Computed values

When Co2Ru2GeSi (P4mm, #99) (on the lattice of Co2Ni2GeSi) is calculated with HISS, the calculated band gap is 0.0 eV.